r2SCAN gives Mn2LaSiN (Cmcm, #63) a net magnetization of 0.00 μ_B/atom.

r2SCAN with spin-orbit coupling predicts that tetragonal TlInSe2 (I4/mcm) has a VB-edge spin splitting Δv from r2SCAN of 0.000 meV, a valence-band-edge Rashba constant calculated with r²SCAN of 0.00 eV Å, a CBM spin splitting (r2SCAN) of 0.000 meV, a Rashba parameter at the conduction band minimum (r2SCAN) of 0.00 eV Å and a valley splitting energy at the top of the valence band with the r2SCAN meta-GGA of 0.000 meV.